DFT results

KSrBi (space group Pnma, #62); r2SCAN+rVV10; nearest neighbours (Sr–Bi): 3.34 Å; nearest neighbours (K–Bi): 3.65 Å
VAl$_2$ (space group I4$_1$/amd, #141); DFT-r2SCAN; nearest neighbours (Al–Al): 2.61 Å; nearest neighbours (V–Al): 2.62 Å